Formula & Space group & System & Functional & Result \\
\hline
InGaAlP$_3$ & P3m1 & sheared by +3.6% between the [1$\bar{1}$00] and [0001] axes & DFT (PBE) & mean distance to the nearest neighbour 2.404 Å; shortest distance from P to its first shell of neighbours 2.374 Å; longest distance from P to its first shell of neighbours 2.579 Å \\
PbCdSeTe & R3m & uniaxial strain ∥ [11$\bar{2}$0]: -1.5% & DFT (r2SCAN) & calculated smallest direct gap 1.215 eV \\